DFT results

1. Cl on O's site in amorphous In-Ga-Zn oxide (In:Ga:Zn = 3:2:1), at an O site originally bonded to Ga at 1.88 Å, Zn at 1.98 Å, In at 2.36 Å, In at 2.58 Å, Fermi level at the conduction band minimum, against ½Cl2 and ½O2: HISS (remark: a learned potential made the glass; not checked against measurements; one site in one model) formation energy (charge +1) 1.48 eV
2. hexagonal elemental ruthenium [P6_3/mmc], vacancy-assisted copper migration, substitutional on the Ru site, paired with V_Ru: r2SCAN (remark: this method missed its lab check on differences between solutes) activation energy of diffusion with equilibrium vacancies 4.67 eV, activation energy of diffusion at a fixed vacancy concentration 1.85 eV
3. amorphous In-Ga-Zn oxide (In:Ga:Zn = 2:2:1), O atom (bonded to 1 In and 2 Ga at 1.84 to 2.22 Å), defect-free, quenched sample 8: LAK on r²SCAN geometries (remark: such values missed their lab check; a learned potential made the glass) quadrupole coupling C_Q of ¹⁷O 4.98 MHz
4. methylated a-SiO2 (SiOCH model) with 2.8 Si-CH3 and 1.4 OH per nm², reaction benzotriazole → C6H4N3* + H* (by N-H scission, opening one of the surface's Si-O bonds), surface cell area 1.45 nm²: optB88-vdW//r²SCAN+rVV10 (remark: r2SCAN+rVV10 missed its lab check on barriers; one patch of a glass that a learned potential made; the slab may have a lower form) activation barrier (from the adsorbed state) 1.86 eV, transition-state energy (relative to the separated reactants) 0.81 eV
5. perovskite SrTiO3, (111) film at -3% biaxial strain, space group C2/m: r²SCAN+rVV10 (remark: not checked against measurements) mean bond length of Sr 2.686 Å, shortest bond of Sr 2.561 Å, effective coordination number of Sr 11.2, largest displacement of Sr from its ideal site 0.02 Å, mean bond length of Ti 1.930 Å, shortest bond of Ti 1.923 Å
6. (001) facet of θ-CuAl2, Al-terminated, with adsorbed Al(CH3), supercell area of 1.46 nm²: rev-vdW-DF2 (remark: not checked against measurements; at best metastable in rev-vdW-DF2) mean formation energy per adsorbate (10.9 per nm², against Al(s), CH4(g) and H2(g)) 0.62 eV
7. pristine β-Si3N4(0001), O atom (in C2H5O; bonded to C, and to Si of the surface) of reacted EtOH (split into C2H5O (on Si) and H (on N)), surface concentration Γ = 0.67 nm⁻²: r²SCAN ΔSCF on r²SCAN+rVV10 geometries (remark: its lab check passed, but had no case like this; the surface is metastable, as it has a lower form; other products may be lower) core-level O 1s binding energy (from the vacuum level of the adsorbate-free surface, calibrated to one measured line) 537.10 eV
8. self-trapped holes (a peroxide at charge +2) in amorphous In-Ga-Zn oxide (In:Ga:Zn = 1:1:2), mean over sites at the top of the valence band, Fermi level at the conduction band minimum, against the perfect film: r2SCAN (remark: a learned potential made the glass; not checked against measurements, and a related check on crystals missed) formation energy (charge +2) 3.26 eV
9. diamond cubic Si [Fd-3m], interstitial Y, charge 0, spin 3/2, about Td symmetry, nucleus: Si with 4 Si at 2.30 to 2.35 Å, 4.86 Å from the atom with the most spin, mean of 4 alike: DD-PBE0 on HSE06 geometries (remark: the ground state is unsure; probably depends on the cell's size; the isotropic part lacks core polarization) isotropic ²⁹Si hyperfine coupling a -6.34 MHz, axial ²⁹Si hyperfine coupling b (A∥ = a + 2b) 0.10 MHz
10. gaseous AlCl2(OEt), name: dichloro(ethoxo)aluminium: ωB97M-V without VV10//ωB97X-D3(BJ) dipole moment 1.88 D
11. uncovered (110) face of molybdenum, Cl atom (bonded to 3 Mo of the surface; one of 3 alike) of the adsorbed product of the step TiCl2* → TiCl* + Cl* (earlier: TiCl4 dissociates at its bond to Cl, then the fragment gives Cl to the face), surface concentration Γ = 0.89 nm⁻²: r²SCAN+rVV10 (remark: the product may have lower forms) shortest bond length Cl-Mo (to the surface) 2.51 Å, longest bond length Cl-Mo (to the surface) 2.59 Å, height above the adsorbate-free surface's top heavy atom 2.0 Å
12. R-stacked bilayer MoSe2 sliding from the AbA BcB to the AbA CaC configuration, ε_xx = ε_yy = -2%, atomic planes listed from the bottom, A/B/C for anions and a/b/c for cations: r²SCAN+rVV10 (remark: not checked against measurements) lattice constant (fixed at the lone layer's with this strain) 3.236 Å, change in the electrostatic potential step (vacuum above minus below) 81.5 mV, switchable 2D polarization (half the magnitude of the change in the vertical dipole per area) 0.361 pC/m, interlayer binding energy 21.64 meV/Å², sliding barrier 13.69 meV per unit cell, sliding barrier per area 1.510 meV/Å²